First-principles data

We ran r2SCAN on Fe7GaAl4 (#164) and found that its V/N is 12.6 Å^3/atom.
When Pt2SSeTe2 (R3m) is calculated with rVV10 (remark: without LO-TO splitting), the maximum zone-center phonon frequency (no LO-TO splitting) is 219 cm^-1.
When Hf2Pt2GaBi (#115) is calculated with PET-OMat-S+D3(BJ) (machine-learned potential), the elastic stiffness c44 is 64.92 GPa, the ν_VRH is 0.327, the aggregate compressional wave velocity VP is 4.069 km/s, the isotropic aggregate VS is 2.064 km/s and the Debye temperature from elastic constants is 250.7 K.
We ran r2SCAN on HfTiGe (P4/nmm) (+1% biaxial strain in the (110) plane) and found that its cell parameter a is 3.802 Å, its unit-cell parameter c is 7.416 Å, its volumetric mass density is 9.266 g/cm³, its average nearest-neighbor distance is 2.716 Å, its minimum distance from Hf to its nearest neighbors is 2.761 Å and its d_max from Hf to its first coordination shell is 2.813 Å.
When CuIn2Bi (#160) (biaxial ε∥ = -1.2%, (0001) plane) is calculated with r2SCAN, the cell parameter a is 4.333 Å, the unit-cell parameter c is 18.09 Å, the volumetric mass density is 8.507 g/cm³, the average nearest-neighbor distance is 2.733 Å, the minimum distance from Bi to its nearest neighbors is 2.821 Å and the d_max from Bi to its first coordination shell is 3.226 Å.
When Zn2In2S2Se3 (P-3m1) is calculated with SCAN+rVV10, the V/N is 23.2 Å^3/atom.
We ran PBEsol on Y3CoGaS7 (#173) and found that its E_f is -1.55 eV/atom.
We ran r2SCAN on Ag2CdZn3Ga2S8 (P1) (+3% uniaxial strain along [010]) and found that its hole effective mass (harmonic mean over directions) is 0.565 m0, its strain energy is 3.961 meV/atom and its uniaxial stress σ (positive in tension) is 2.097 GPa.
We ran LDA on MgLa2CrO6 (#148) and found that its N(E) within ~0.2 eV of EF is 0.509 states/eV per atom, its spin polarization near EF is 100 % and its highest spin magnetic moment among all atomic sites is 1.531 Bohr magnetons.
We ran r2SCAN on ordered CaCuCrTe0.5S2.5 (#6) and found that its Ca-site bond distance averaged over the first neighbor shell is 3.116 Å.
We ran PBEsol on Mn2Pd4InSn (#166) (ISPIN = 1) and found that its V/N is 15.1 Å^3/atom.
When Pt3Ni2Al (Cmmm) is calculated with SevenNet-0 (machine-learned potential), the lowest zone-centre optic mode frequency (negative when imaginary) is 57.14 cm^-1.
When InAl4NAs4 (#160) is calculated with PET-OMat-S (machine-learned potential), the lowest zone-centre optic mode frequency (negative when imaginary) is 23.80 cm^-1.
When Li2SiWO6 (#146) is calculated with PET-OMat-S (machine-learned potential), the elastic stiffness c44 is 14.09 GPa, the ν_VRH is 0.310, the aggregate compressional wave velocity VP is 5.252 km/s, the isotropic aggregate VS is 2.756 km/s and the Debye temperature from elastic constants is 423.4 K.
We ran mBJ on BaAgPSe4 (#82) (remark: doubtful) and found that its hole effective mass (harmonic mean over directions) is 2.468 m0.
When dolomite CaMgC2O6 (R-3) (+1.6% uniaxial strain along [11-20]) is calculated with PBEsol, the lowest zone-centre optic mode frequency (negative when imaginary) is 146.8 cm^-1, the mean electronic dielectric constant ε∞ is 2.819 and the long-wavelength index of refraction (isotropic average) is 1.679. In experiments on unstrained CaMgC2O6 (dolomite, R-3), the refractive index is 1.61 (powder, mean index).